Calculated properties

HSE06+D3 predicts that Mg₃RuI₈ (P2/m, monoclinic) has a ΔHf of -1.0 eV per atom.
r2SCAN predicts that Sc3BiN (Cmcm) has a ΔHf of -1.2 eV per atom.
HSE06+D3 gives Cd₄TiO₂F₈ (P4/nmm, tetragonal) a calculated Eg (direct) of 3.86 eV, a calculated band gap with SOC of 2.93 eV, a ρ of 6.01 g/cm^3 and an energy relative to competing phases of 64 meV/atom.
HSE06 predicts that ThHf₂N₄ (Pnma, orthorhombic) has a calculated bandgap of 1.1 eV.